When PH3 on F/H-terminated AlN(10-10) (one F atop every surface Al, one H atop every surface N) (molecular adsorption, coverage 1.08 nm⁻²) is calculated with r2SCAN+rVV10, the shortest nonbonded P···H distance between adsorbate P and surface H is 2.70 Å and the largest Δr(P–H) upon adsorption is -0.005 Å.